First-principles data

Task: estimate the HSE06 result for CsKPtTe2 in Imm2.
Answer: bulk modulus B 22 GPa

Task: estimate the PET-OMat-S (machine-learned potential) result for Fe2BiSb3F16 in Cm.
Answer: bulk modulus B 32 GPa

Q: What does MACE-MPA-0 (machine-learned potential) give for AgCo4MnTe8 in F-43m?
A: The bulk modulus B is 56 GPa.

Q: What does PBEsol give for strontium thioaluminate in Cccm?
A: The bulk modulus B is 40 GPa.

Task: estimate the SevenNet-0 (machine-learned potential) result for La2Zn3Ga2 in C2/m.
Answer: bulk modulus B 61 GPa

Task: estimate the MACE-MPA-0 (machine-learned potential) result for Ti8C2N in C2/m.
Answer: bulk modulus B 156 GPa

Task: estimate the PET-MAD-S 1.6 (machine-learned potential) result for Mg2TaN3 in C2/m.
Answer: bulk modulus B 189 GPa

Q: What does vdW-DF-cx give for Rb2NbCl4Br2 in I4/mmm?
A: The bulk modulus B is 19 GPa.

Q: What does Stillinger-Weber (force field) give for Cd3Hg2Se2Te3 in Cm?
A: The bulk modulus B is 46 GPa.

Q: What does EAM (force field) give for W5Ag2 in C2/m?
A: The bulk modulus B is 220 GPa.

Task: estimate the MACE-MPA-0 (machine-learned potential) result for TaNb3Cr4B8 in Cm.
Answer: bulk modulus B 281 GPa

Task: estimate the MACE-MPA-0+D3(BJ) (machine-learned potential) result for In3Ga3P2Sb2As2 in C2.
Answer: bulk modulus B 61 GPa

Q: What does PET-OMAD-S (machine-learned potential) give for Ca3PCl3 perovskite?
A: The bulk modulus B is 44 GPa.

Task: estimate the PET-MAD-S 1.6 (machine-learned potential) result for HfAgGe2 in P4/nmm.
Answer: bulk modulus B 117 GPa

Q: What does PBEsol give for Ga2SeSTe in Cc?
A: The bulk modulus B is 26 GPa.

Task: estimate the WC result for Mg2SeS in P-4m2.
Answer: bulk modulus B 53 GPa